[HSE06 on r2SCAN geometries] In-Ga-Zn oxide (amorphous, 2:1:2 metal atomic ratio), Zn atom (bonded to 4 O; 2.98 Å from the defect) at interstitial H (charge +1; as a hydroxyl; nearest metals In at 2.5 Å, In at 2.5 Å, In at 2.7 Å, Zn at 3.0 Å and In at 3.3 Å) (remark: such values missed their lab check; a learned potential made the glass): nuclear quadrupole coupling constant C_Q of ⁶⁷Zn = 24.7 MHz
[DFT (r2SCAN)] amorphous Ga-Zn oxide (Ga:Zn = 1:5), Zn atom (bonded to 4 O; 3.39 Å from the defect) at interstitial H (charge -1; as a hydroxyl; nearest metals Zn at 2.5 Å, Zn at 2.5 Å, Zn at 2.6 Å, Zn at 2.6 Å and Zn at 2.9 Å) (remark: such values missed their lab check; a learned potential made the glass; it may ionize in a larger cell; metals trap two of the electrons, and in HSE06 such forms are almost never as stable as charge +1; includes a lasting rearrangement of the glass): nuclear quadrupole coupling constant C_Q of ⁶⁷Zn = 18.7 MHz, η (EFG) = 0.70